Relaxed structures from a DFT study of interstitial N near the interface of amorphous Al2O3 on amorphous InGa3Zn2O8

They can include metastable forms and reference structures, such as a clean host or a free molecule. Learned potentials proposed many of the starting structures, and made any amorphous part.

A periodic cell (Al52Ga30In10NO158Zn20, charge +3), relaxed in r2SCAN:
271
Lattice="11 0 0 0 11 0 0 0 25.3497" pbc="T T T"
O 7.824 9.23 0.237
In 2.278 3.764 0.325
O 0.29 9.959 0.301
Zn 7.282 0.06 0.664
Zn 3.551 0.717 0.689
O 5.615 7.063 0.738
Ga 5.544 5.162 0.815
Ga 3.494 7.306 1
Ga 9.57 9.065 0.997
O 5.783 3.139 1.08
O 3.65 5.313 1.246
O 8.139 5.835 1.222
O 9.097 3.916 1.319
O 1.622 7.851 1.277
O 0.019 1.15 1.644
N 9.105 5.235 1.572
In 0.256 6.322 1.582
O 2.93 2.339 1.733
Zn 1.481 9.838 1.833
O 3.333 10.174 1.767
O 8.89 10.491 2.148
O 6.175 0.332 2.234
Zn 10.789 2.893 2.307
O 0.768 4.475 2.53
O 9.945 7.832 2.474
Ga 6.001 2.098 2.564
O 4.006 7.808 2.739
O 5.889 5.39 2.796
Zn 4.091 4.594 3.114
Ga 10.186 0.335 3.168
O 7.27 8.049 3.22
Ga 5.668 7.225 3.308
Ga 2.81 2.048 3.526
O 7.487 2.612 3.518
Ga 3.891 9.895 3.472
O 0.496 10.001 3.586
In 7.253 10.093 3.583
O 4.65 2.691 3.777
Zn 7.194 4.48 3.911
O 1.034 6.769 3.865
Ga 10.977 8.257 3.983
O 10.122 1.988 4.103
O 2.997 0.414 4.207
Zn 8.594 7.151 4.2
Ga 1.271 4.847 4.261
Zn 2.917 7.146 4.348
O 5.417 9.762 4.467
O 3.118 5.206 4.642
O 1.758 2.942 4.705
O 8.586 5.395 4.781
O 8.789 10.876 4.835
Ga 8.338 1.761 4.974
O 2.93 8.954 4.99
O 5.078 7.21 5.115
Zn 1.701 10.499 5.199
Ga 5.361 2.55 5.524
O 9.893 8.057 5.458
O 6.118 4.213 5.635
O 6.602 1.202 5.708
Zn 10.758 2.856 5.881
O 0.53 4.711 5.962
Ga 4.567 8.833 6.004
Zn 4.878 5.705 6.226
O 8.82 2.817 6.458
O 0.532 10.278 6.64
In 2.405 3.834 6.723
In 9.25 9.74 6.69
O 4.045 2.469 6.771
In 7.859 4.94 6.75
Zn 10.81 6.337 6.794
O 4.505 10.499 6.942
O 7.177 9.323 7.078
Ga 6.286 10.918 7.058
O 1.49 7.112 7.332
O 0.951 2.408 7.512
O 6.27 6.141 7.607
O 3.723 5.122 7.694
O 9.349 5.82 7.803
O 4.238 8.143 7.808
Ga 0.94 8.754 7.768
Zn 1.477 0.541 7.893
O 9.116 0.296 8.134
O 10.181 8.706 8.356
O 6.241 1.176 8.474
Ga 4.562 1.957 8.472
In 8.143 2.158 8.469
Zn 3.006 6.755 8.69
Ga 3.921 9.9 8.692
O 7.197 4.048 8.762
In 6.235 7.928 8.759
O 2.045 9.72 8.805
Ga 5.453 4.912 8.891
O 3.27 0.808 8.973
Ga 0.419 2.756 9.317
Zn 8.897 5.074 9.533
O 9.669 3.202 9.555
O 5.532 9.742 9.639
O 4.626 3.347 9.667
O 0.339 0.915 9.826
O 1.711 3.994 9.761
O 4.867 6.35 9.938
Ga 9.55 7.889 9.86
Ga 9.677 10.976 9.887
O 7.811 7.357 9.955
Zn 2.042 0.158 10.462
O 2.105 7.026 10.522
Zn 6.365 0.211 10.558
O 8.22 1.012 10.551
O 10.09 6.292 10.572
Ga 3.17 3.373 10.81
O 9.874 9.46 10.944
In 0.872 5.453 11.176
O 3.08 9.804 11.278
O 2.515 1.827 11.561
In 9.175 2.566 11.703
Ga 4.502 6.39 11.761
Zn 7.926 6.372 11.758
O 0.033 3.556 11.926
Ga 2.236 8.32 11.876
O 5.348 1.032 11.999
O 3.538 4.728 12.012
O 8.215 4.457 12.058
O 6.135 6.918 12.387
Zn 3.783 0.087 12.578
O 10.34 1.086 12.808
Ga 1.133 1.555 12.819
Ga 9.907 9.099 12.815
O 3.518 7.475 12.948
O 8.528 7.875 12.955
O 0.68 8.335 12.98
O 0.702 5.64 13.28
Ga 6.191 1.877 13.365
O 2.019 0.048 13.467
Ga 6.762 8.263 13.527
O 8.043 2.116 13.588
O 5.997 3.692 13.59
Al 0.089 4.061 13.661
Zn 4.114 4.144 13.745
O 6.538 10.056 13.731
Al 7.829 4.106 13.774
O 1.297 2.853 14.068
Al 0.742 7.062 14.265
O 9.739 10.03 14.394
O 9.564 4.03 14.539
Ga 9.461 0.937 14.577
O 7.519 5.607 14.745
Al 3.77 7.497 14.803
O 4.232 5.703 14.987
O 5.522 1.371 15.067
O 5.793 7.617 15.06
O 3.391 9.303 15.051
Al 2.015 10.459 15.12
O 2.123 6.797 15.267
O 10.354 7.277 15.29
Al 6.483 10.854 15.278
O 3.31 3.429 15.477
Al 5.904 5.783 15.592
Al 8.797 6.486 15.701
Al 1.469 2.5 15.839
O 8.083 0.353 15.884
O 10.56 1.894 15.872
Al 2.577 5.125 15.865
Al 9.97 8.989 15.896
O 2.306 0.942 16.014
O 8.295 8.217 16.049
O 0.693 9.642 16.029
Al 4.811 2.692 16.138
O 0.869 4.27 16.122
Al 9.885 3.569 16.366
O 5.865 4.111 16.437
O 5.767 9.818 16.486
Al 6.618 8.22 16.692
Al 4.099 9.371 16.693
O 8.169 2.845 16.902
O 9.052 5.17 16.896
O 4.123 7.659 16.977
O 6.758 6.366 17.139
Al 7.394 4.388 17.314
Al 8.056 1.193 17.454
O 4.372 1.913 17.62
O 2.712 5.308 17.606
O 2.939 10.174 17.63
O 1.609 2.505 17.796
Al 1.179 9.596 17.77
Al 2.738 0.997 17.896
Al 2.96 6.986 18.118
O 10.267 9.085 18.135
O 10.363 3.441 18.226
Al 1.257 4.332 18.205
O 1.479 7.933 18.236
O 6.623 0.605 18.329
O 6.942 8.545 18.417
O 9.424 0.782 18.503
O 0.965 0.18 18.603
Al 10.994 1.783 18.561
O 0.197 5.707 18.615
Al 7.337 6.843 18.874
O 7.598 4.704 19.049
Al 9.55 5.029 18.967
Al 10.834 7.413 18.969
O 9.067 6.829 19.101
Al 5.185 1.512 19.159
Al 6.473 10.053 19.337
Al 9.519 10.205 19.36
O 3.484 0.889 19.644
O 3.567 6.811 19.748
O 4.857 9.319 19.695
O 1.968 4.222 19.992
O 6.046 6.409 20.011
O 5.981 2.88 20.09
O 0.514 1.865 20.291
O 8.015 9.988 20.259
Al 6.2 4.671 20.396
Al 1.052 0.114 20.484
O 5.769 0.423 20.628
Al 4.993 7.776 20.623
O 2.184 9.704 20.598
Al 3.019 5.469 20.72
O 0.252 7.46 20.707
Al 3.858 10.436 20.672
O 9.825 4.7 20.751
O 10.501 10.286 20.795
Al 1.403 3.037 21.192
O 4.452 4.608 21.347
Al 6.525 1.802 21.429
Al 1.825 8.108 21.527
Al 0.196 5.786 21.562
O 6.351 8.353 21.721
O 8.234 2.146 21.935
Al 8.814 3.905 21.946
O 7.24 4.772 21.913
O 1.96 6.247 21.882
O 3.694 8.18 21.886
Al 7.693 9.387 21.894
O 2.779 2.388 22.161
O 1.098 0.325 22.294
O 0.641 4.048 22.379
O 3.976 10.885 22.519
Al 4.145 3.401 22.593
Al 10.735 10.102 22.592
O 9.203 8.958 22.75
O 5.635 2.422 22.846
O 7.146 10.884 22.922
Al 2.545 0.824 23.037
O 10.28 6.042 23.068
O 0.907 8.768 23.083
Al 6.663 5.734 23.281
Al 8.461 1.063 23.373
O 5.091 6.317 23.518
Al 4.263 7.821 23.469
Al 5.415 10.664 23.535
Al 9.438 7.43 23.644
O 9.25 3.822 23.713
O 10.02 0.409 23.831
Al 10.984 4.348 23.969
O 7.731 6.958 24.034
O 5.414 9.033 24.208
O 3.955 3.442 24.38
O 6.598 4.466 24.631
O 2.95 7.897 24.65
O 2.115 0.736 24.728
Al 5.516 2.54 24.694
Al 1.128 8.388 24.828
O 5.198 0.775 24.928
O 7.686 1.736 24.873
O 0.442 2.79 24.941
Al 6.654 8.044 25.017
Ga 8.116 3.503 25.081
Al 0.344 0.935 25.165
O 0.899 5.305 25.191
O 10.333 7.705 25.169

A periodic cell (Al52Ga30In10NO158Zn20, charge +2, net moment 1 μB), relaxed in r2SCAN:
271
Lattice="11 0 0 0 11 0 0 0 25.3497" pbc="T T T"
O 7.786 9.267 0.246
In 2.319 3.769 0.339
O 0.283 9.93 0.301
Zn 7.119 0.095 0.55
Zn 3.591 0.713 0.681
O 5.603 7.058 0.7
Ga 5.624 5.171 0.853
O 8.2 5.488 0.885
Ga 3.45 7.251 1.008
Ga 9.542 9.076 0.991
O 5.828 3.178 1.109
O 3.689 5.294 1.253
O 1.564 7.77 1.277
O 9.209 3.673 1.448
In 0.113 6.241 1.512
O 0.137 1.115 1.676
O 2.986 2.323 1.726
N 9.069 5.038 1.746
Zn 1.5 9.788 1.815
O 3.346 10.162 1.765
O 6.186 0.356 2.231
O 8.936 10.478 2.169
Zn 10.817 2.876 2.316
O 0.857 4.46 2.49
O 9.919 7.804 2.477
Ga 6.031 2.121 2.575
O 3.995 7.782 2.735
O 5.921 5.403 2.824
Zn 4.128 4.591 3.126
Ga 10.242 0.32 3.157
O 7.261 8.054 3.179
Ga 5.666 7.231 3.314
Ga 2.833 2.041 3.514
Ga 3.903 9.902 3.472
In 7.275 10.095 3.538
O 7.477 2.603 3.596
O 0.523 9.96 3.583
O 4.666 2.691 3.789
Zn 7.318 4.503 3.856
O 1.042 6.755 3.911
Ga 10.984 8.229 3.971
O 10.15 1.941 4.13
Zn 8.626 7.111 4.063
O 3.002 0.41 4.209
Ga 1.295 4.848 4.231
Zn 2.919 7.146 4.355
O 5.438 9.774 4.455
O 1.78 2.939 4.692
O 3.145 5.202 4.659
O 8.635 5.427 4.828
O 8.769 10.85 4.86
Ga 8.366 1.734 5.004
O 2.954 8.955 4.995
O 5.097 7.225 5.124
Zn 1.705 10.481 5.19
Ga 5.414 2.58 5.52
O 9.901 8.035 5.454
O 6.154 4.247 5.617
O 6.63 1.221 5.779
Zn 10.779 2.861 5.868
O 0.544 4.71 5.938
Ga 4.59 8.845 6
Zn 4.896 5.704 6.215
O 8.848 2.824 6.469
O 0.535 10.276 6.636
In 2.43 3.844 6.679
Zn 10.777 6.356 6.693
In 9.234 9.713 6.675
O 4.082 2.491 6.763
In 7.867 4.966 6.753
O 4.516 10.504 6.947
O 7.163 9.31 7.112
Ga 6.298 10.92 7.087
O 1.461 7.103 7.345
O 0.976 2.415 7.501
O 6.269 6.149 7.62
O 3.73 5.128 7.692
O 9.368 5.841 7.808
O 4.231 8.147 7.807
Ga 0.931 8.752 7.764
Zn 1.483 0.541 7.869
O 9.09 0.288 8.12
O 10.175 8.738 8.371
O 6.235 1.171 8.519
Ga 4.558 1.962 8.464
In 8.142 2.164 8.454
Zn 2.99 6.755 8.672
Ga 3.916 9.898 8.685
O 7.196 4.05 8.763
In 6.225 7.933 8.766
O 2.041 9.717 8.803
Ga 5.445 4.916 8.886
O 3.262 0.814 8.961
Ga 0.422 2.755 9.291
Zn 8.908 5.072 9.518
O 9.674 3.202 9.552
O 4.62 3.348 9.669
O 5.511 9.739 9.658
O 0.328 0.915 9.809
O 1.702 3.992 9.776
O 4.861 6.35 9.944
Ga 9.543 7.886 9.853
Ga 9.67 10.965 9.865
O 7.803 7.37 9.967
Zn 2.026 0.154 10.443
Zn 6.358 0.229 10.54
O 2.099 7.021 10.529
O 8.226 1.01 10.55
O 10.075 6.294 10.589
Ga 3.166 3.372 10.811
O 9.867 9.46 10.947
In 0.86 5.45 11.178
O 3.056 9.811 11.286
O 2.512 1.82 11.561
In 9.175 2.563 11.697
Ga 4.495 6.391 11.761
Zn 7.923 6.371 11.755
O 0.023 3.559 11.94
Ga 2.227 8.319 11.877
O 5.347 1.033 12.003
O 3.537 4.725 12.018
O 8.209 4.454 12.063
O 6.13 6.912 12.396
Zn 3.769 0.103 12.565
O 10.338 1.085 12.814
Ga 1.13 1.554 12.822
Ga 9.898 9.101 12.814
O 3.515 7.48 12.951
O 8.523 7.871 12.965
O 0.672 8.337 12.985
O 0.698 5.642 13.286
Ga 6.191 1.873 13.37
O 2.018 0.053 13.481
Ga 6.758 8.261 13.531
O 8.041 2.115 13.591
O 5.995 3.688 13.6
Al 0.087 4.062 13.672
Zn 4.113 4.146 13.749
O 6.539 10.054 13.741
Al 7.826 4.106 13.777
O 1.298 2.853 14.069
Al 0.736 7.065 14.269
O 9.732 10.03 14.397
O 9.558 4.033 14.545
Ga 9.457 0.939 14.579
O 7.513 5.609 14.75
Al 3.767 7.503 14.806
O 4.227 5.707 14.99
O 5.52 1.371 15.074
O 5.788 7.619 15.067
O 3.39 9.304 15.065
Al 2.017 10.464 15.133
O 2.119 6.804 15.268
O 10.349 7.28 15.296
Al 6.48 10.851 15.287
O 3.308 3.434 15.481
Al 5.899 5.788 15.597
Al 8.79 6.49 15.706
Al 1.465 2.507 15.842
O 8.08 0.356 15.888
O 10.555 1.9 15.873
Al 2.572 5.131 15.868
Al 9.967 8.993 15.9
O 2.301 0.951 16.021
O 0.688 9.649 16.035
Al 4.807 2.693 16.141
O 0.866 4.277 16.113
O 8.291 8.22 16.06
Al 9.876 3.572 16.371
O 5.859 4.115 16.44
O 5.763 9.815 16.493
Al 6.614 8.22 16.708
Al 4.096 9.369 16.712
O 8.16 2.849 16.912
O 9.043 5.174 16.898
O 4.119 7.657 16.991
O 6.747 6.369 17.146
Al 7.386 4.395 17.32
Al 8.047 1.195 17.46
O 4.368 1.917 17.623
O 2.707 5.313 17.608
O 2.928 10.183 17.627
O 1.605 2.516 17.799
Al 1.173 9.603 17.779
Al 2.734 1.005 17.905
Al 2.957 6.987 18.135
O 10.267 9.094 18.139
O 10.359 3.449 18.225
Al 1.255 4.341 18.217
O 1.479 7.939 18.241
O 6.615 0.598 18.325
O 6.931 8.539 18.433
O 9.423 0.792 18.499
O 0.956 0.19 18.608
Al 10.989 1.792 18.564
O 0.19 5.716 18.601
Al 7.328 6.837 18.894
Al 9.546 5.039 18.971
Al 10.829 7.419 18.972
O 7.585 4.728 19.051
O 9.063 6.838 19.098
Al 5.186 1.509 19.162
Al 6.459 10.047 19.361
Al 9.521 10.219 19.362
O 3.482 0.894 19.645
O 4.819 9.326 19.66
O 3.566 6.805 19.763
O 1.961 4.235 19.997
O 6.043 6.423 20.049
O 5.996 2.876 20.075
O 8.021 10.015 20.25
O 0.507 1.876 20.292
Al 6.19 4.669 20.411
Al 1.032 0.126 20.5
O 5.776 0.417 20.621
Al 4.979 7.801 20.631
O 2.155 9.719 20.593
O 9.825 4.708 20.744
Al 3.017 5.471 20.749
O 0.244 7.465 20.706
Al 3.836 10.43 20.671
O 10.488 10.297 20.808
Al 1.397 3.046 21.194
O 4.443 4.577 21.348
Al 6.555 1.795 21.415
Al 1.801 8.124 21.537
Al 0.181 5.795 21.58
O 6.321 8.478 21.674
O 8.254 2.177 21.911
O 7.239 4.784 21.912
O 1.949 6.262 21.894
O 3.668 8.23 21.881
Al 7.699 9.45 21.899
Al 8.821 3.94 21.971
O 2.76 2.385 22.16
O 1.078 0.335 22.309
O 0.631 4.057 22.373
O 3.967 10.903 22.507
Al 4.149 3.362 22.602
Al 10.711 10.118 22.618
O 5.636 2.388 22.812
O 9.188 8.976 22.76
O 7.17 10.948 22.924
Al 2.535 0.825 23.046
O 10.216 6.042 23.044
O 0.888 8.772 23.089
Al 6.609 5.73 23.271
Al 8.471 1.179 23.413
O 5.048 6.358 23.413
Al 4.231 7.86 23.471
Al 5.425 10.693 23.495
Al 9.385 7.424 23.636
O 9.264 3.774 23.732
O 10.004 0.438 23.865
Al 10.998 4.266 23.985
O 7.666 6.993 23.974
O 5.403 9.063 24.19
O 3.975 3.378 24.383
O 6.511 4.43 24.559
O 2.142 0.668 24.736
Al 5.637 2.582 24.677
O 2.93 7.903 24.666
Al 1.097 8.358 24.834
O 5.26 0.777 24.929
O 7.622 1.876 24.856
O 0.518 2.745 24.921
Al 6.636 8.061 25.007
Al 0.38 0.911 25.188
Ga 8.152 3.683 25.191
O 0.904 5.281 25.151
O 10.282 7.7 25.161

A periodic cell (Al52Ga30In10NO158Zn20, charge +5), relaxed in r2SCAN:
271
Lattice="11 0 0 0 11 0 0 0 25.3497" pbc="T T T"
O 7.85 9.228 0.239
O 0.298 9.951 0.31
In 2.281 3.762 0.36
Zn 7.372 0.072 0.718
Zn 3.553 0.704 0.708
O 5.589 7.031 0.658
Ga 5.553 5.141 0.854
Ga 3.502 7.287 1.016
Ga 9.59 9.055 1.013
O 5.788 3.139 1.089
O 8.147 5.836 1.221
O 9.111 3.92 1.319
O 3.654 5.299 1.276
O 1.634 7.843 1.282
N 9.116 5.238 1.569
In 0.27 6.311 1.594
O 0.015 1.154 1.652
O 2.932 2.318 1.738
Zn 1.493 9.832 1.846
O 3.348 10.146 1.766
O 6.188 0.323 2.236
O 8.9 10.487 2.154
Zn 10.784 2.89 2.349
O 0.791 4.463 2.529
O 9.96 7.825 2.484
Ga 6.004 2.087 2.571
O 4.032 7.789 2.747
O 5.904 5.405 2.805
Zn 4.109 4.6 3.148
Ga 10.194 0.33 3.182
O 7.28 8.049 3.211
Ga 5.683 7.231 3.364
Ga 2.817 2.046 3.534
O 7.497 2.604 3.514
Ga 3.901 9.891 3.475
O 0.505 9.998 3.591
In 7.257 10.09 3.6
O 4.655 2.692 3.779
Zn 7.21 4.47 3.905
O 1.046 6.758 3.862
Ga 10.997 8.253 3.993
O 10.13 1.986 4.116
O 3.008 0.409 4.206
Zn 8.618 7.145 4.175
Ga 1.285 4.841 4.268
Zn 2.922 7.145 4.352
O 5.422 9.743 4.474
O 1.767 2.946 4.712
O 3.132 5.212 4.674
O 8.598 5.394 4.774
O 8.801 10.873 4.837
Ga 8.342 1.76 4.978
O 2.935 8.95 4.991
O 5.089 7.207 5.15
Zn 1.712 10.5 5.203
Ga 5.365 2.546 5.528
O 9.914 8.04 5.467
O 6.119 4.214 5.627
O 6.607 1.196 5.707
Zn 10.759 2.859 5.89
O 0.531 4.716 5.968
Ga 4.563 8.836 6.017
Zn 4.869 5.69 6.233
O 8.817 2.825 6.459
O 0.547 10.276 6.646
In 2.406 3.834 6.735
In 7.86 4.935 6.734
In 9.257 9.735 6.69
O 4.049 2.473 6.774
Zn 10.806 6.356 6.762
O 4.509 10.5 6.949
O 7.182 9.319 7.087
Ga 6.293 10.916 7.061
O 1.491 7.108 7.34
O 0.952 2.408 7.513
O 6.272 6.135 7.604
O 3.729 5.121 7.709
O 9.345 5.842 7.786
O 4.24 8.142 7.816
Ga 0.948 8.755 7.775
Zn 1.49 0.543 7.888
O 9.119 0.298 8.126
O 10.185 8.706 8.355
O 6.245 1.173 8.478
Ga 4.564 1.953 8.471
In 8.143 2.158 8.465
Zn 3.011 6.759 8.689
Ga 3.924 9.902 8.698
O 7.206 4.058 8.762
In 6.242 7.932 8.754
O 2.049 9.713 8.824
Ga 5.458 4.907 8.896
O 3.268 0.81 8.975
Ga 0.418 2.754 9.313
Zn 8.906 5.078 9.513
O 9.668 3.209 9.553
O 4.637 3.342 9.67
O 5.53 9.736 9.651
O 0.333 0.92 9.835
O 1.712 3.991 9.763
O 4.881 6.353 9.937
Ga 9.552 7.886 9.852
Ga 9.678 10.973 9.874
O 7.814 7.341 9.954
Zn 2.031 0.156 10.457
O 8.223 1.009 10.547
O 2.126 7.026 10.526
Zn 6.368 0.211 10.551
O 10.093 6.286 10.566
Ga 3.177 3.372 10.803
O 9.872 9.456 10.936
In 0.881 5.456 11.162
O 3.076 9.822 11.298
O 2.522 1.831 11.567
In 9.17 2.555 11.692
Ga 4.496 6.387 11.751
Zn 7.927 6.369 11.755
O 0.024 3.553 11.921
Ga 2.245 8.325 11.873
O 5.357 1.039 11.997
O 3.541 4.727 12.009
O 8.223 4.463 12.074
O 6.138 6.905 12.394
Zn 3.773 0.13 12.565
O 10.339 1.095 12.815
Ga 1.127 1.579 12.81
Ga 9.912 9.096 12.795
O 3.527 7.475 12.945
O 8.533 7.865 12.956
O 0.69 8.342 12.979
O 0.709 5.64 13.269
Ga 6.199 1.88 13.359
O 2.017 0.074 13.469
Ga 6.768 8.268 13.519
O 8.049 2.129 13.596
O 6.003 3.698 13.592
Al 0.08 4.069 13.644
Zn 4.114 4.143 13.737
O 6.56 10.058 13.73
Al 7.837 4.099 13.79
O 1.285 2.869 14.076
Al 0.754 7.061 14.253
O 9.74 10.03 14.374
Ga 9.467 0.941 14.572
O 9.574 4.048 14.555
O 7.526 5.599 14.762
Al 3.773 7.496 14.792
O 4.234 5.701 14.988
O 3.384 9.302 15.044
O 5.533 1.373 15.063
O 5.8 7.616 15.054
Al 2.006 10.453 15.104
O 2.127 6.795 15.271
O 10.366 7.273 15.28
Al 6.498 10.858 15.274
O 3.31 3.424 15.476
Al 5.906 5.782 15.588
Al 8.815 6.478 15.691
Al 1.464 2.494 15.839
O 8.098 0.355 15.885
O 10.565 1.896 15.882
Al 2.591 5.122 15.863
Al 9.968 8.986 15.852
O 2.307 0.929 16.014
O 0.686 9.643 16.032
Al 4.818 2.69 16.128
O 8.308 8.206 16.058
O 0.876 4.271 16.165
Al 9.891 3.57 16.37
O 5.868 4.109 16.434
O 5.778 9.821 16.483
Al 6.623 8.218 16.686
Al 4.107 9.383 16.672
O 8.181 2.854 16.916
O 9.068 5.183 16.919
O 4.135 7.672 16.97
O 6.75 6.364 17.149
Al 7.394 4.397 17.308
Al 8.068 1.195 17.454
O 4.381 1.913 17.613
O 2.715 5.313 17.611
O 2.949 10.175 17.633
O 1.613 2.49 17.8
Al 1.178 9.602 17.769
Al 2.753 1.002 17.9
Al 2.971 6.995 18.094
O 10.375 3.447 18.238
Al 1.257 4.316 18.177
O 10.278 9.081 18.164
O 6.635 0.605 18.334
O 1.487 7.936 18.251
O 6.943 8.54 18.422
O 9.431 0.783 18.514
O 0.972 0.173 18.618
Al 0.001 1.779 18.568
O 0.208 5.708 18.661
Al 7.333 6.833 18.87
Al 10.825 7.432 18.935
O 7.595 4.722 19.05
Al 9.54 5.01 18.974
Al 5.201 1.524 19.149
O 9.077 6.829 19.119
Al 6.481 10.054 19.335
Al 9.528 10.21 19.37
O 3.493 0.908 19.641
O 3.601 6.803 19.721
O 4.863 9.316 19.711
O 1.952 4.207 19.975
O 6.059 6.417 20.04
O 6 2.875 20.095
O 0.506 1.858 20.305
O 8.021 9.983 20.267
Al 6.208 4.662 20.406
Al 1.061 0.112 20.491
O 5.762 0.418 20.626
Al 4.983 7.768 20.627
O 2.217 9.715 20.608
Al 3.032 5.443 20.651
O 0.24 7.455 20.701
Al 3.896 10.481 20.677
O 9.815 4.68 20.758
O 10.522 10.248 20.804
Al 1.408 3.023 21.2
O 4.433 4.586 21.32
Al 6.525 1.791 21.443
Al 0.153 5.741 21.571
Al 1.843 8.165 21.554
O 1.921 6.286 21.749
O 6.355 8.375 21.708
O 8.235 2.132 21.943
O 7.243 4.761 21.917
O 3.694 8.142 21.902
Al 7.707 9.411 21.915
Al 8.802 3.881 21.959
O 2.78 2.378 22.165
O 1.11 0.314 22.296
O 0.674 4.075 22.381
O 3.985 10.875 22.526
Al 4.142 3.399 22.6
Al 10.739 10.108 22.617
O 9.211 8.956 22.755
O 5.633 2.426 22.851
O 7.146 10.891 22.924
Al 2.554 0.817 23.054
O 10.272 6.05 23.062
O 0.92 8.763 23.085
Al 6.68 5.714 23.297
Al 8.468 1.061 23.391
O 5.091 6.296 23.401
Al 4.278 7.806 23.493
Al 5.419 10.675 23.561
O 9.259 3.812 23.717
Al 9.436 7.43 23.661
O 10.029 0.402 23.834
Al -0.001 4.316 23.988
O 7.727 6.962 24.03
O 5.443 9.02 24.183
O 3.949 3.458 24.382
O 6.602 4.46 24.639
O 2.956 7.867 24.65
O 2.119 0.711 24.738
Al 5.499 2.547 24.706
Al 1.136 8.379 24.844
O 5.181 0.789 24.93
O 7.707 1.724 24.893
O 0.464 2.773 24.926
Al 6.677 8.051 25.035
Ga 8.12 3.496 25.094
Al 0.355 0.928 25.186
O 0.904 5.298 25.189
O 10.346 7.699 25.172
